| Crystal | Space group | Method | Remark | Formation energy [eV/atom] | experimental value |
|---|---|---|---|---|---|
| CuScSrTe$_{3}$ | Cmcm, #63 | SCAN+rVV10 | doubtful: it includes the strain energy of another functional's geometry | -1.2 | - |
| GaZrHf$_{3}$Si | C2, #5 | r2SCAN+SOC | - | -0.6 | - |
| Pd$_{3}$Ca$_{2}$Sb$_{2}$ | C2/m, #12 | optB88-vdW | doubtful: it includes the strain energy of another functional's geometry | -0.8 | - |
| Cu$_{4}$Au$_{5}$Pd | Cmmm, #65 | r2SCAN+D3(BJ) | - | -0.1 | - |
| Ba4GaGe7 | P-6m2 | MACE-MPA-0 (machine-learned potential) | - | -0.5 | - |
| ZrTiPd2 | P4/mmm | PBEsol | - | -0.6 | - |
| Al$_{3}$CuPd$_{2}$ | P$\bar{3}$m1, #164 | OFR2 | doubtful: it includes the strain energy of another functional's geometry | -0.7 | - |
| Ba5SnS6 | C2/m | PET-OMat-S (machine-learned potential) | - | -1.8 | - |
| niobium(IV) sulfide (NbS$_{2}$) | P$\bar{6}$m2, #187 | rVV10 | - | -1.2 | NbS2 (phase not stated): formation enthalpy -356 kJ/mol (298.15 K) |
| SnLa$_{5}$Te$_{4}$ | I4/m, #87 | MACE-MPA-0 (machine-learned potential) | - | -1.5 | - |
| Al$_{3}$Co$_{3}$Cu$_{2}$Ta | Amm2, #38 | mBEEF | doubtful: it includes the strain energy of another functional's geometry | -0.2 | - |
| Cu4Ag2PdIn3Sn2 | Pm | HSE06 | doubtful: it includes the strain energy of another functional's geometry | 0.0 | - |